Computed values

formula	symmetry	system	functional	result	observed
rock-salt SnTe	Fm-3m	at 1.5 GPa	PBEsol	unit-cell parameter a 6.224 Å; density 6.786 g/cc; nearest-neighbor distance averaged over all atoms 3.112 Å; shortest center-to-vertex distance in the Sn coordination polyhedron 3.112 Å; d_max from Sn to its first coordination shell 3.112 Å; volume strain ε_V -2.958 %	SnTe (cubic, Fm-3m) at ambient pressure: density = 6.45 g/cm³; SnTe (rock salt, Fm-3m) at ambient pressure: a = 6.32 Å
Ta2Nb2AsP3	C2, #5	uniaxially strained by -3% along [010]	PBE	calculated energy band gap 0.00 eV	-